When Hf4AgPd3Cu4 (I4mm) is calculated with HSE06, the calculated band-gap energy is 0.00 eV.

When Li2CaAg2P2 (R-3m) is calculated with PET-OMat-S (machine-learned potential), the volume is 17.7 A^3/atom.